DFT results

- α-cristobalite SiO2(101) surface with 4.9 single silanol groups per nm², C atom (in C9H23HfN3; bonded to 2 H, N and C; one of 2 alike) of the adsorbed product of the step O-Hf(NEtMe)3* + H → O-Hf(NEtMe)2(NMeCHMe)* + H2 (earlier: Hf(NEtMe)4 binds at O-H and loses NEtMe as HNEtMe), 0.61 nm⁻² coverage: PBEsol ΔSCF on r2SCAN+rVV10 geometries (remark: its lab check passed, but had no case like this; the product may have lower forms) C 1s BE (vs. E_vac of the adsorbate-free surface, one-point calibration to experiment) 290.49 eV